Simulation summary

## Pd2Ni3 (R-3m), (10-11) surface, 6.8 Å film
DFT (r2SCAN) results
net moment: 0.63 μB/atom

## silicon(IV) oxide (SiO2) (P1), Nb at the Si position (site 2 of 4), x_Nb = 25%
hybrid DFT (HSE06) results
remark: doubtful: differences from other cells or methods may come from unequal k-meshes, smearings or other settings
largest spin moment on one atom: 0.443 μB

## Mg2Cu4SiGeS6Se2 (Cm)
DFT (PBEsol) results
volume: 19.5 Å³/atom

## SrAg2Al2 (P4/nmm), (110)-oriented surface, 8.8 Å thin film
HSE12s results
remark: doubtful: it includes the strain energy of another functional's geometry
surface energy: 0.87 J/m2

## V4In2CN (P-3m1), Si at the C position, 1 out of 4
hybrid DFT (HSE06) results
density of states within about 0.4 eV of the Fermi level: 0.443 states/eV per atom

## ScAsTe (Pnma)
hybrid DFT (HSE06) results
volume: 22.1 Å³/atom

## In5P2As2Sb (Cm)
MACE-MPA-0 (machine-learned potential) results
bulk modulus: 54 GPa

## La2Rh2In3 (C2/m), (100)-oriented surface, 4.7 Å thin film
N12 results
density of states within about 0.2 eV of the Fermi level: 0.924 states/eV per atom